Calculated properties

- Si2N2O/Si(001), Si dangling bond (backed by three Si, a centre of the Pb family) near the interface, 0.8 Å into the Si from interface 1, total charge 0, reaction: Si• + H2 → Si-H + H: RPBE (remark: one path at one site in one model; the released atom ends up bonded, not free; an end point may not be fully relaxed; the path dips below its start; the same calculation in HSE06 missed its lab check) energy of the initial state relative to the neutral dangling bond alone and H2 in the gas 0.80 eV
- Si4O5N2/Si(001), Si dangling bond (backed by three Si, a model of the Pb1 centre) near the interface, 1.0 Å into the Si from interface 2, total charge 0, reaction: Si• + H2 → Si-H + H: HSE06 (remark: one path at one site in one model; the released atom ends up bonded, not free; this method missed its lab check) energy of the initial state relative to the neutral dangling bond alone and H2 in the gas 0.43 eV, energy of the transition state relative to the neutral dangling bond alone and H2 in the gas 1.38 eV, energy of the final state relative to the neutral dangling bond alone and H2 in the gas 0.85 eV, reaction energy from separated reactants to separated products 1.20 eV
- Si dangling bond with two Si and one O back bonds near the interface of Si(001) with a HfO2/SiO2 stack, 0.6 Å into the Si from interface 1, the upper (001) face of Si against SiO2, total charge 0, reaction: Si• + H2 → Si-H + H: RPBE (remark: one path at one site in one model; the released atom ends up bonded, not free; the same calculation in HSE06 missed its lab check) energy of the initial state relative to the neutral dangling bond alone and H2 in the gas 0.00 eV, energy of the transition state relative to the neutral dangling bond alone and H2 in the gas 1.18 eV, energy of the final state relative to the neutral dangling bond alone and H2 in the gas 0.60 eV, reaction energy from separated reactants to separated products 1.26 eV
- a Si dangling bond (backed by three Si) near the interface of HfO2 on Si(001), 0.6 Å into the Si from interface 1, the upper (001) face of Si against HfO2, total charge 0, reaction: Si• + H2 → Si-H + H: r2SCAN+rVV10 (remark: one path at one site in one model; the released atom ends up bonded, not free; the same calculation in HSE06 missed its lab check) energy of the initial state relative to the neutral dangling bond alone and H2 in the gas 0.19 eV, energy of the transition state relative to the neutral dangling bond alone and H2 in the gas 1.21 eV, energy of the final state relative to the neutral dangling bond alone and H2 in the gas 0.50 eV, reaction energy from separated reactants to separated products 1.35 eV
- N DB with two Si back bonds near the Si3N4/Al0.25Ga0.75N interfaces on the polar faces, 5.5 Å into the amorphous Si3N4 from interface 1, the metal face, (0001), of Al0.25Ga0.75N against Si3N4, total charge 0, reaction: N• + H2 → N-H + H: LC-ωPBE (remark: one path at one site in one model; an end point may not be fully relaxed; not checked against measurements) energy of the initial state relative to the neutral dangling bond alone and H2 in the gas 1.10 eV, reaction energy from separated reactants to separated products -0.46 eV
- carbon dangling bond back-bonded to three silicon atoms near the interface of SiO2 on the polar basal faces of 4H-SiC (model #2), 0.8 Å into the 4H-SiC from interface 2, the C face, (000-1), of 4H-SiC against SiO2, total charge 0, reaction: C• + H2 → C-H + H: HISS (remark: one path at one site in one model; the same calculation in HSE06 missed its lab check) energy of the initial state relative to the neutral dangling bond alone and H2 in the gas 0.12 eV, energy of the transition state relative to the neutral dangling bond alone and H2 in the gas 0.61 eV, energy of the final state relative to the neutral dangling bond alone and H2 in the gas 0.08 eV, reaction energy from separated reactants to separated products 0.01 eV
- near-interface Ga dangling bond with three N back-bonds at Al2O3/Al0.25Ga0.75N(0001), 0.9 Å into the Al0.25Ga0.75N from interface 1, the Ga face, (0001), of Al0.25Ga0.75N against Al2O3, total charge 0, reaction: Ga• + H2 → Ga-H + H: r²SCAN (remark: one path at one site in one model; not checked against measurements) energy of the initial state relative to the neutral dangling bond alone and H2 in the gas 0.85 eV, energy of the transition state relative to the neutral dangling bond alone and H2 in the gas 1.48 eV, energy of the final state relative to the neutral dangling bond alone and H2 in the gas 1.41 eV, reaction energy from separated reactants to separated products 1.41 eV
- near-interface Si dangling bond with one Si–Si and two Si–O back bonds in a stack of SiO2 on Si0.75Ge0.25(110) coherently strained to Si, 1.4 Å into the amorphous SiO2 from interface 1, total charge 0, reaction: Si• + H2 → Si-H + H: r²SCAN (remark: one path at one site in one model; the released atom ends up bonded, not free; the same calculation in HSE06 missed its lab check) energy of the initial state relative to the neutral dangling bond alone and H2 in the gas 0.09 eV, energy of the transition state relative to the neutral dangling bond alone and H2 in the gas 0.93 eV, energy of the final state relative to the neutral dangling bond alone and H2 in the gas 0.08 eV, reaction energy from separated reactants to separated products 0.85 eV